Formula & Space group & Case & Method & Remark & Result \\
\hline
Pb₆SSe₂Te₃ & C2/m, No. 12 & (001)-plane biaxial strain: +2.4% & DFT (PBEsol) & - & volume per atom 31.0 A^3/atom \\
BiSbS₃ & C2, No. 5 & - & DFT (PBEsol) & - & volume per atom 24.3 A^3/atom \\
Pb₃Ge₂Te₅ & R-3m, No. 166 & - & DFT (PBEsol) & - & volume per atom 30.2 A^3/atom \\
HgPbTe₂ & R3m, No. 160 & +3.6% equibiaxial strain in (0001), other strain components zero & r²SCAN+D3(BJ) & - & electron effective mass m* 0.19 m_e \\
AlInO₃ & Cm, No. 8 & - & SCAN & - & volume per atom 11.0 A^3/atom \\
Ge₃Si & R-3m, No. 166 & +1.5% equibiaxial strain in (0001), other strain components zero & DFT (PBE) & - & E_strain 5.457 meV atom⁻¹; average in-plane stress (σ_xx + σ_yy)/2 (tensile > 0) 2.431 GPa \\
GaGe₂SbTe₅ & P3m1, No. 156 & (0001)-plane biaxial strain: +1.5% & rVV10 & - & theoretical electronic band gap 0.00 eV \\
tetragonal GeO₂ & - & +1.5% uniaxial deformation along [110] & DFT (PBE) & - & E_strain 2.139 meV atom⁻¹; uniaxial tensile stress (negative in compression) 5.086 GPa \\
NbTaC & P3m1, No. 156 & +3% uniaxial deformation along [0001] & PET-OMAD-S (machine-learned potential) & - & volume per atom 13.9 A^3/atom \\
NaCl-type SnSb & - & +2% [111] uniaxial strain, lateral dimensions fixed & DFT (PBE) & - & mean nearest-neighbor separation 3.111 Å; shortest bond length from Sn to its first coordination sphere 3.111 Å; distance from tin to the furthest atom in its first coordination sphere 3.111 Å \\
Cs2PbGeI6 & Fm-3m & +1% biaxial strain in the (001) plane & PET-OMat-S (machine-learned potential) & - & volume per atom 48.4 A^3/atom \\
LaAlTa2O8 & C2 & +2% biaxial strain in the (100) plane, other dimensions held & DFT (PBE) & - & theoretical direct band gap 3.520 eV \\
Ca₄MnS₅ & P-6m2, No. 187 & - & DFT (PBEsol) & - & theoretical electronic band gap 0.83 eV \\
MnAlSn & P4/nmm & - & SevenNet-l3i5 (machine-learned potential) & - & elastic stiffness constant C44 27.14 GPa; Hill-averaged Poisson ratio 0.240; polycrystalline longitudinal elastic wave velocity v_l 4.301 km s⁻¹; v_t (polycrystal) 2.514 km s⁻¹; θ_D^el 322.2 K \\
Mo₄S₅Se₃ & P3m1, No. 156 & - & GFN1-xTB (tight binding) & doubtful: it relaxed to a cell whose proportions differ from the given one's by over 8% & volume per atom 18.7 A^3/atom \\
Sc2InN3 & P-3m1 & - & DFT (PBEsol) & - & directionally averaged hole effective mass (harmonic mean) 0.405 m_e \\